Calculated properties

Calculations on Y-doped wurtzite Al0.83Sc0.17N with Y on 4.17% of cation sites (fully relaxed Al38Sc8Y2N48 supercell, one special quasi-random structure) with r2SCAN yield a basal-plane static dielectric constant at fixed strain of 9.01 and a clamped static relative permittivity along the c axis of 11.28. With r2SCAN + Boltzmann transport, we obtain for CaCu5 in P6/mmm, No. 191 (remark: this method missed its lab check) a ρ_a(373 K), phonon-limited of 9.30 μΩ cm, a c-axis phonon-limited resistivity at 373 K of 4.89 μΩ cm and an average electrical resistivity over crystal directions at 373 K, phonon scattering only of 7.15 μΩ cm. Calculations on the N2 adsorbate on a Mo/Si-terminated (110) slab of tetragonal MoSi2 with rev-vdW-DF2 (remark: this method missed its lab check) yield an adsorbate binding energy (negative = attractive) of -1.01 eV and a formation energy (reference species: NH3(g), H2(g)) of 0.68 eV. Calculations on MoCl5 adsorbed on a full inhibitor layer of trimethoxy(propyl)silane (bound by Si(nPr)(OMe)3 + H* → SiC5H13O2* + CH4O; 2.3 per nm²) on hydroxylated m-ZrO2(-111) with 4.5 bridging OH/nm² (1.33 nm² supercell) with rev-vdW-DF2//r2SCAN+rVV10 (remark: not checked against measurements; includes a rearrangement of the surface) yield an adsorption energy of the intact molecule, negative when bound of -0.40 eV.